Calculated properties

When tetragonal Ta₂Co₅NiAl₄ (space group I4/mmm) is calculated with PBEsol, the bulk modulus is 207 GPa.